Computed values

MoPt5Cu4 [P4/mmm] by r²SCAN => lattice constant a 2.762 Å, lattice constant c 18.08 Å, density 15.95 g/cm³, mean distance to the nearest neighbour 2.648 Å, shortest distance between two atoms 2.617 Å
Ta₂Nb₂Mn [I4/mmm] by PBEsol => density of states within about 0.4 eV of the Fermi level 0.864 states/eV per atom
Pt2Si [P31m] by HSE12 => density of states within about 0.4 eV of the Fermi level 0.126 states/eV per atom
Ag2HgGeS2Se2 [Fmm2] by PBEsol => shear modulus (Hill average) 15.80 GPa, Young's modulus (Hill average) 43.58 GPa, Poisson's ratio (Hill average) 0.379, longitudinal speed of sound in a polycrystal 3.636 km/s, transverse speed of sound in a polycrystal 1.606 km/s, elastic Debye temperature 186.9 K
ordered Hf₀.₂₅Zr₀.₅Ti₀.₂₅N [P3m1], (112̄0) slab, 7.7 Å thick film by r²SCAN => density of states within about 0.2 eV of the Fermi level 0.497 states/eV per atom
LaGa₂Ge₂ [P3̄m1], (112̄0) slab, 8.8 Å thick film by r²SCAN => mean distance to the nearest neighbour 2.645 Å, distance between the film's outermost nuclei 6.795 Å, shortest distance between two atoms 2.498 Å
Pt₃Cu₂Al₁₀ [C2/m], neutral Al-on-Pt antisite (AlPt) (site 1 of 2), 45 atoms per supercell by r²SCAN => mean outward shift of the defect site's first shell of neighbours 0.088 Å, largest shift of a host atom 0.100 Å
Mo₃VS₆Se₂ [P6̄m2], neutral Se monovacancy (v_Se), 36-atom supercell, elemental reference states by TM (remark: doubtful: it includes the strain energy of another functional's geometry) => formation energy 1.56 eV
MoNi₃ [P6₃/mmc], (101̄0) slab, 8.7 Å thick film by LDA (remark: doubtful: it includes the strain energy of another functional's geometry) => surface energy 3.03 J/m2
Ta₂MoCo₉ [P3̄m1] by MACE-MPA-0 (machine-learned potential) => bulk modulus 229 GPa
LaFeSi₂ [R3̄m] by PBEsol => volume 17.6 Å³/atom
Ti2MnPt2CuAl2 [P-4m2], neutral Pt vacancy (site 2 of 2), 32-atom cell, from the pure elements by rev-vdW-DF2 (remark: doubtful: it includes the strain energy of another functional's geometry) => formation energy 2.59 eV
chalcopyrite CdSiAs₂ [I4̄2d], substitutional Zr on the Cd site (ZrCd), 1 in every 8 substituted by LDA (remark: doubtful: it includes the strain energy of another functional's geometry) => substitution energy 0.85 eV
stannite Cu2ZnSiTe4 [I-42m], Ga substituting for Cu, 1 in 8 by r²SCAN (remark: doubtful) => substitution energy 1.56 eV
MgLaCuZn [F4̄3m], substitutional Ag on the Mg site (AgMg), 1 in every 8 substituted by r²SCAN => substitution energy 0.46 eV
TaNb₅C₃ [R3], substitutional Mo on the Ta site (MoTa), 1 in every 4 substituted by PBEsol => density of states within about 0.4 eV of the Fermi level 0.473 states/eV per atom
Be₂Nb₃ [P4/mbm], substitutional vanadium on the Nb site (12-fold site), 1 in every 18 substituted by PBEsol => density of states within about 0.4 eV of the Fermi level 0.915 states/eV per atom
Ga₂AsBi [I4̄2d] by HSE06 => theoretical band gap 0.00 eV
VMo [P4/nmm], (101) surface, 10.9 Å film by MS-B86bl => work function 4.02 eV
RbMgCrF6 [P312], (11-20) surface, 10.5 Å film by r2SCAN+rVV10 (remark: doubtful: it includes the strain energy of another functional's geometry) => surface energy 0.79 J/m2
NbRh, (001) film, about 11 Å thick, with Ta for the outermost Nb by HSE06 => density of states within about 0.2 eV of the Fermi level 0.509 states/eV per atom
Ba₄AsBr₅ [Immm] by vdW-DF3-opt1 => theoretical smallest direct gap 1.506 eV
Te2AsPS [C2/m] by LDA => volume 23.2 Å³/atom
ordered Si₀.₅Ge₀.₃Sn₀.₂ [Imm2], neutral Ge-on-Sn antisite (GeSn) (next to 2 Ge and 2 Si), 30 atoms per supercell by r2SCANh => theoretical widest gap near the Fermi level 0.785 eV, theoretical gap between filled and empty levels 0.785 eV